## F impurity at the bcc Mo Σ9 (221)[1-10] symmetric tilt GB, number of solute atoms per unit GB area = 1.12 nm⁻²
r2SCAN results
remark: this method missed its lab check
ΔE_seg of the lowest-energy segregation site vs. the most stable bulk Mo site (negative = favourable): -2.94 eV